- reaction Rh(EtCp)(CO)2* + O* → Rh(cyclo[C(CHCH3)CHCHCHCH])(CO)2* + OH* on Rh(111) precovered with 7.6 O per nm², 1.57 nm² of surface per periodic cell: rev-vdW-DF2 (remark: this method missed its lab check on clean surfaces' barriers; the layer has a lower arrangement that the search missed; the layer rearranges into a higher form than its reference, and a lower one may exist; the search may have missed a lower arrangement of the layer; the clean surface's cell may differ in width) transition-state destabilization relative to the clean surface, both energies referenced to the gas (positive = less stable) 1.52 eV
- AuAl2 (Fm-3m), vacancy-assisted Ru migration, substitutional on the Al site, paired with V_Al: RPBE on r2SCAN geometries (remark: not checked against measurements) binding energy of the solute–vacancy pair (positive values mean binding) 1.68 eV